Calculated properties

We ran HSE on ordered Ge$_{0.1875}$Si$_{0.8125}$ (P1) and found that its computed direct gap E$_g$^dir is 1.42 eV, its computed band gap including spin-orbit coupling is 1.06 eV, its ρ$_{calc}$ is 2.94 g/cc and its formation energy ΔE$_{cp}$ relative to the most competing phases is 8 meV atom⁻¹.
We ran HSE on quartz-type boron phosphate and found that its computed direct gap E$_g$^dir is 9.57 eV.